Simulation summary

1. Pd on W's site in free-standing monolayer 2H-WSe2: rev-vdW-DF2 (remark: not checked against measurements) formation energy of the neutral defect referenced to fcc Pd and bcc W 3.60 eV
2. NO on S's site in free-standing monolayer 2H-MoS2: rev-vdW-DF2 (remark: the same atoms are lower as another defect; a lower bound, as the guest's own compounds aren't counted; not checked against measurements) zero-charge formation energy under molybdenum-rich conditions, with nitrogen from N2 gas and oxygen from O2 gas -0.18 eV, zero-charge formation energy under sulfur-rich conditions, with nitrogen from N2 gas and oxygen from O2 gas 1.15 eV
3. Zn-substituted h-BN monolayer with an adjacent V_N, Zn on the B sublattice, free-standing: rev-vdW-DF2 (remark: not checked against measurements) formation energy when neutral (from hcp Zn, α-B and N2 gas) 7.76 eV
4. Ta_Pt in free-standing monolayer 1T-PtSe2: HSE (remark: a hybrid suits the metal reservoir poorly; not checked against measurements) formation energy when neutral (from bcc Ta and fcc Pt) -0.34 eV
5. vacancy on an outer site of S in free-standing monolayer TiS3: HSE (remark: not checked against measurements) formation enthalpy of the neutral defect relative to α-S 0.19 eV, E^f(q = 0) at the Ti-rich limit -1.30 eV, E^f(q = 0) at the S-rich limit 0.19 eV
6. C_Se in free-standing monolayer Janus 2H-MoSSe: r²SCAN+rVV10 (remark: not checked against measurements) formation energy when neutral (from graphite and solid Se) 3.23 eV
7. Si_S in free-standing monolayer 1T-HfS2: HSE (remark: a lower bound, as the guest's own compounds aren't counted; not checked against measurements) E_f (q = 0, Hf-rich, μ_Si = μ(diamond-structure Si)) 2.60 eV, E_f (q = 0, S-rich, μ_Si = μ(diamond-structure Si)) 5.26 eV
8. Cl_S in free-standing monolayer 1T-PtS2: HSE (remark: a hybrid suits the metal reservoir poorly; a lower bound, as the guest's own compounds aren't counted; not checked against measurements) E^f(q = 0) at the Pt-rich limit, Cl chemical potential set by gaseous Cl2 -0.05 eV, E^f(q = 0) at the S-rich limit, Cl chemical potential set by gaseous Cl2 0.67 eV
9. CN on Se's site in free-standing monolayer 2H-MoSe2: HSE (remark: a lower bound, as the guest's own compounds aren't counted; not checked against measurements) E_f(q=0) under Mo-rich conditions with graphite and N2 gas as the C and N references 2.41 eV, E_f(q=0) under Se-rich conditions with graphite and N2 gas as the C and N references 3.56 eV
10. V_Sn in free-standing monolayer SnO: rev-vdW-DF2 (remark: not checked against measurements) formation enthalpy of the neutral defect relative to α-Sn 3.08 eV, E^f(q = 0) at the Sn-rich limit 3.08 eV, E^f(q = 0) at the O-rich limit 0.46 eV
11. Ta_Zr in free-standing monolayer 1T-ZrSe2: r²SCAN+rVV10 (remark: a lower bound, as the guest's own compounds aren't counted; not checked against measurements) formation energy of the neutral defect under Zr-rich conditions, with μ_Ta referenced to bcc Ta 2.38 eV, formation energy of the neutral defect under Se-rich conditions, with μ_Ta referenced to bcc Ta -2.11 eV
12. Br_S in free-standing monolayer 1T-ZrS2: HSE (remark: depends on the cell's size; not checked against measurements) neutral defect formation energy (solid bromine and α-sulfur references) 0.31 eV
13. vanadium atom replacing one tungsten atom in a freestanding 2H-phase WS2 monolayer biaxially stretched by 2%: r²SCAN+rVV10 (remark: a lower bound, as the guest's own compounds aren't counted; not checked against measurements) formation energy of the neutral defect under W-rich conditions, with μ_V referenced to bcc V -0.19 eV, formation energy of the neutral defect under S-rich conditions, with μ_V referenced to bcc V -2.70 eV
14. Mo-site Ni in free-standing 2H-MoTe2 single layer: rev-vdW-DF2 (remark: a lower bound, as the guest's own compounds aren't counted; not checked against measurements) defect formation energy in the neutral charge state, Mo-rich limit, bulk fcc Ni as the Ni reservoir 2.17 eV, defect formation energy in the neutral charge state, Te-rich limit, bulk fcc Ni as the Ni reservoir 1.64 eV
15. a vacancy of S in free-standing monolayer GaS: r²SCAN+rVV10 (remark: not checked against measurements) formation enthalpy of the neutral defect relative to α-S 3.02 eV, E^f(q = 0) at the Ga-rich limit 1.56 eV, E^f(q = 0) at the S-rich limit 3.02 eV
16. Mg on Sn's site in free-standing monolayer 1T-SnSe2: HSE (remark: a lower bound, as the guest's own compounds aren't counted; not checked against measurements) formation enthalpy of the neutral defect, ΔHf(q = 0), Sn-rich, Mg chemical potential set by hcp Mg -0.45 eV, formation enthalpy of the neutral defect, ΔHf(q = 0), Se-rich, Mg chemical potential set by hcp Mg -1.67 eV